Calculated properties

r2SCAN predicts that the (100) surface of BaNb2O6 (Pmma) (ending in half a plane of BaO over O) has a surface energy of 0.7 J/m2.
r2SCAN predicts that NbSb2(10-1) surface (C2/m) (terminated by Sb over Sb and Nb) has a surface energy of 0.9 J/m2.